crystal & system & functional & remark & result \\
\hline
HF attack with H3O⁺ on the Ge-Ge bond of Ge(GeH3)2(OH)-GeH3 in aqueous solution (germanium cluster model) & 3 additional explicit water molecules, 1 M preassociated etchant, direct pathway without an adduct, not the lowest pathway found & ωB97M-V/SMD//B3LYP-D4 & this method missed its lab check; ωB97M-V's barriers for Ge and SiGe are far above those from measured etch rates & maximum Gibbs energy rise from the reactants or any minimum to a later transition state at 25 °C 149.1 kJ mol⁻¹ \\
Si–O bond cleavage in Si(OSiH3)F2-OSiH3 (a cluster model of SiO2) by H3PO4 together with H3O⁺ in aqueous solution & 3 more waters included explicitly, 1 mol dm⁻³ etchant with its components already associated, proceeds associatively & PBE0-D3(BJ)/SMD//B3LYP-D4 & this method missed its lab check & maximum Gibbs energy rise from the reactants or any minimum to a later transition state at 25 °C 71.8 kJ mol⁻¹; log10(k_Eyring/s⁻¹) per bond at 25 °C with 1 mol/L pre-associated etchant 0.2 \\